First-principles data

* α-CO, under 1.5 GPa pressure: rev-vdW-DF2 theoretical smallest direct gap 5.401 eV